DFT results

At the scalar-relativistic r2SCAN level, a single gas-phase pair of neutral Rh and Pt atoms (lowest electronic state found) shows an E_HOMO at R = 0.9 Å of -5.05 eV, an E_HOMO at R = 1 Å of -5.25 eV, an E_HOMO at R = 1.1 Å of -5.19 eV, an E_HOMO at R = 1.2 Å of -4.88 eV, an E_HOMO at R = 1.3 Å of -3.59 eV and an E_HOMO at R = 1.4 Å of -4.05 eV.
At the binary-encounter-Bethe (BEB) theory on Hartree-Fock orbitals with an ωB97M-V threshold level, gaseous Si(OMe)3(OAc) (name: (acetato)trimethoxysilane) (remark: not checked against measurements) shows a total electron-impact ionization cross section Q_ion(100 eV) of 21.1 Å², a total electron-impact ionization cross section Q_ion(200 eV) of 17.7 Å², a total electron-impact ionization cross section Q_ion(500 eV) of 10.9 Å² and a total electron-impact ionization cross section Q_ion(1000 eV) of 6.70 Å².
At the r2SCAN level, the (110) BCC V/(111) FCC Cu stack (listed from the bottom up, matched at 5:6 surface cells, strained by up to 1.9%, each crystal's close-packed rows turned from the last one's by 19°) (remark: this method missed its lab check; an idealized interface) shows a V/Cu work of adhesion, V lower and Cu upper of 3.39 J/m2.
According to r2SCAN, an In atom (bonded to 6 O; 3.24 Å from the defect) at an O vacancy (charge 0; the missing O was bonded to 3 In; nearest metals In at 1.7 Å, In at 1.8 Å, In at 2.2 Å, In at 3.2 Å and Ga at 3.6 Å) in amorphous indium gallium zinc oxide with an atomic ratio of In:Ga:Zn = 3:1:1 (remark: not checked against measurements; a learned potential made the glass; with the core hole its sign may differ) has an In 1s binding energy shift without final-state effects, relative to the In average in the defect-free film of -0.12 eV and an initial-state chemical shift of the In 1s XPS binding energy from the same atom's defect-free value of 0.01 eV.
At the ωB97X-D3(BJ) level, the transition state of the gas-phase abstraction Pt(CH3)2(cod) + CH3 → Pt(CH2)(CH3)(cod) + CH4 (doublet path; cod: 1,5-cyclooctadiene) shows an imaginary-mode wavenumber (magnitude) of 1676 1/cm, a sum of Hirshfeld charges on the atoms of the first reactant of 0.04 e and a net spin population on the first reactant fragment of 0.47.
At the r2SCAN+rVV10 level, monoclinic (P21/c) Hf0.5Zr0.5O2 with Ga on 18.8% of the cation sites and compensating vacancies on 4.69% of the O sites (stress-free, one quasi-random Hf13Zr13Ga6O61 cell) shows a crystal density of 7.485 g/cm³.
At the r2SCAN+rVV10//rev-vdW-DF2 level, the reaction CH3NHCH* → CH3NHC* + H* on Si-terminated CoSi2(111) (remark: not checked against measurements) shows a ΔE_rxn (species adsorbed separately) of -0.06 eV.
At the CCSD(T)//ωB97X-D3(BJ) level, the gas-phase dissociative electron attachment e⁻ + Si(vinyl)F → Si(vinyl)⁻ + F (remark: not checked against measurements) shows a thermochemical onset at 0 K of 5.19 eV.
According to r2SCAN-D4//ωB97X-D3(BJ), the gas-phase addition MoOCl4 + HI → Mo(OH)Cl4I (remark: not checked against measurements) has a ΔH‡(298 K) relative to separated reactants on the singlet surface of 87.0 kJ mol⁻¹.
According to PBEsol + Landauer transport, interstitial C at the Σ75 (3 -4 0)/(2 -11 10) 52.2° asymmetric grain boundary in CsCl-type NiAl (site ranked 1 of 108 from the most stable by a learned potential, 0.81 solute atoms per nm²) (remark: the same calculation in r2SCAN missed its lab check on pure metals' clean boundaries; may depend on the cell's size; may not be converged) has a Δγ_GB (specific resistance change from the clean GB) of 0.051 fΩ m², a Sharvin-corrected specific resistance of 0.740 fΩ m², an average probability that an electron coming from the (3 -4 0) grain is reflected of 43.1 %, an average probability that an electron coming from the (2 -11 10) grain is reflected of 43.6 % and a Landauer G/A of 0.5858 ×10¹⁵ S/m².
According to r2SCAN, an O atom (bonded to 1 In, 1 Ga and 1 Zn; 3.63 Å from the defect) at interstitial H (charge -1; as a hydroxyl; nearest metals Zn at 2.5 Å, Ga at 2.8 Å, In at 2.9 Å, Zn at 3.0 Å and Ga at 3.1 Å) in amorphous InGaZnO4 cooled from the melt at 270 K/ps (remark: such values missed their lab check; a learned potential made the glass; metals trap two of the electrons, and in HSE06 such forms are almost never as stable as charge +1; includes a lasting rearrangement of the glass) has a C_Q (e²qQ/h) of ¹⁷O of 4.88 MHz and an EFG asymmetry parameter η of 0.58.
According to HSE06 on r2SCAN geometries, an O atom (bonded to 3 In and 1 Ga; 2.50 Å from the defect) at interstitial H (charge +1; as a hydroxyl; nearest metals In at 2.6 Å, In at 2.8 Å, Ga at 2.8 Å, In at 2.9 Å and Ga at 3.1 Å) in amorphous indium gallium zinc oxide with an atomic ratio of In:Ga:Zn = 2:1:1 (remark: such values missed their lab check; a learned potential made the glass) has a C_Q (e²qQ/h) of ¹⁷O of 2.59 MHz.
At the RPBE//PBE0-D3(BJ) level, the gas-phase reaction Rh(MeCp)(chd) → Rh(cyclo[CH2CHCHCHCHCH]) + MeCpH (MeCpH: 1-methylcyclopentadiene, chd: 1,3-cyclohexadiene) (remark: the same calculation in ωB97M-V missed its lab check on main-group barriers; the saddle lies below the separated products) shows an activation enthalpy ΔH‡ at 298 K, one step of 251.1 kJ mol⁻¹.
At the PBEsol level, Ta6 cluster adsorbed on clean TiC(100) (lowest form found, unreacted with the surface) (remark: the same calculation in r2SCAN+rVV10 missed its lab check; a larger cell may hold a lower, longer shape) shows a cluster binding energy per atom vs. separated adatoms on the surface (positive = bound) of 1.20 eV, a per-atom energy with the bulk metal as zero of 1.37 eV, an E_b/n relative to isolated gas-phase atoms (positive = bound) of 7.56 eV and an E_4 + E_2 − E_N (adsorbed clusters, N the total number of atoms) of 2.26 eV.
According to ωB97M-V//ωB97X-D3(BJ), the gas-phase silylation WF6 + SiHCl3 → W(SiCl3)F5 + HF has an Eckart tunnelling factor κ at 100 °C for the highest TS of 1.9, an Eckart tunnelling factor κ at 200 °C for the highest TS of 1.4, an Eckart tunnelling factor κ at 300 °C for the highest TS of 1.3 and an Eckart tunnelling factor κ at 400 °C for the highest TS of 1.2.
According to rev-vdW-DF2, Ir(CO)3 adsorbed on Ir(211) (remark: this method missed its lab check) has a reaction energy to form it from solid iridium and gaseous CH4, H2O and H2 of 2.45 eV.
At the r2SCAN level, polar orthorhombic (Pca21) ZrO2 with Sr on 3.12% of the cation sites and compensating vacancies on 1.56% of the O sites ((001) film at +1% biaxial strain, one quasi-random Zr31SrO63 cell, single domain, axis 1 the long one and 3 along the polarization as counted from fluorite) (remark: not checked against measurements) shows an elastic modulus C11 of 281 GPa, an elastic modulus C22 of 352 GPa, an elastic modulus C33 of 348 GPa, an elastic modulus C23 of 111 GPa, an elastic modulus C13 of 82 GPa and an elastic modulus C12 of 97 GPa.
According to r2SCAN+rVV10, Si(111), with one H on each top Si atom, after replacing 2.6 H per nm² by F (1.15 nm² cell) (remark: this method missed its lab check on level shifts) has a highest occupied state of the slab's upper half relative to the vacuum level of -5.51 eV and an E_LUMO − E_vac for the upper half of the slab of -4.25 eV.
According to r2SCAN-D4//ωB97X-D3(BJ), gaseous C2H (name: ethynyl radical) (remark: this method's mean absolute error is over its lab check's limit) has an AEA of 2.87 eV.
At the HSE06 on r2SCAN geometries level, a Ga atom (neighbours O at 1.84, 1.86, 1.88 and 1.88 Å; nearest metal Ga at 3.08 Å; 4.24 Å from the defect) at an O vacancy (charge +1; the missing O was bonded to 3 Ga and 1 Zn; nearest metals Ga at 1.7 Å, Ga at 2.1 Å, Ga at 2.1 Å, Zn at 2.7 Å and Ga at 3.5 Å) in amorphous GaZnO_x (Ga/Zn = 5/1) (remark: not checked against measurements; a learned potential made the glass; this method's Ga and In couplings were 30 to 70% too small in two measured radicals; the isotropic part lacks core polarization; this form is never the stable one in HSE06) shows a Fermi contact term of the ⁶⁹Ga nucleus of 63.9 MHz, a ⁶⁹Ga hyperfine tensor principal component with the smallest absolute value of 60.9 MHz, a principal ⁶⁹Ga HFCC (middle in magnitude) of 61.1 MHz and a principal value of A(⁶⁹Ga) with the largest magnitude of 69.6 MHz.
At the rev-vdW-DF2//r2SCAN+rVV10 level, the reaction SiHCl3(g) → SiHCl2* + Cl* (dissociative adsorption) at the two atoms of one dimer (bare Ge and bare Ge) on otherwise H-terminated Si0.75Ge0.25(001)-(2×1), coherently strained to Si (−1.0% strain) (2.36 nm² cell) (remark: not checked against measurements; one random arrangement of the alloy) shows a reactant adsorption energy (negative if bound) of -0.39 eV and a reaction energy from separated reactants to product of -1.44 eV.
At the ωB97M-V//r2SCAN+rVV10 level, the reaction Al* + NH3(g) → Al(NH3)* at a top Al atom (originally bonded to 5 F) on (11-20) facet of α-AlF3 (1.39 nm² cell) (remark: not checked against measurements) shows a reaction energy for uptake of the ligand of -2.16 eV.
According to ωB97M-V/C-PCM//B3LYP-D4, Si–O bond cleavage in Si(OSiH3)(OH)2-OSiH3 (a cluster model of SiO2) by H3PO4 in aqueous solution (3 further explicit waters, etchant at 1 mol/L, associative path) (remark: this method missed its lab check; in ωB97M-V/SMD it lies below a neighboring minimum, so is no barrier from that side) has an activation free energy ΔG‡ from the isolated reactants to TS1 at 25 °C (H transfer with formation of the Si-O bond) of 46.2 kJ mol⁻¹ and a G(TS3, Si-O breaking) − ΣG(isolated reactants) at 25 °C of 52.3 kJ mol⁻¹.
At the ωB97M-V/SMD//B3LYP-D4 level, the aqueous cleavage of the Zr-O bond of ZrF3-OZr(OH)3 (a cluster model of ZrO2) by H2O2 (keeping its O-O bond) (3 further explicit waters, etchant at 1 mol/L, a path on which the metal first binds the new group) (remark: this method missed its lab check; includes the metal's uptake of water; the metal may hold too few waters; forms with a further bridge, which can be much lower, were left out) shows a ΔG_TS4 relative to the sum of the isolated reactants (transfer of 2 H, T = 25 °C) of -57.5 kJ mol⁻¹, a Gibbs energy of the fourth intermediate relative to the separated reactants (with the bond whole and a new group other than water on the metal, 25 °C) of -62.9 kJ/mol, a relative free energy ΔG of the Zr–O bond-breaking transition state TS5 at 25 °C (separated reactants taken as zero) of -56.0 kJ mol⁻¹ and a Gibbs free energy of the product complex relative to the separated reactants at 25 °C of -92.9 kJ mol⁻¹.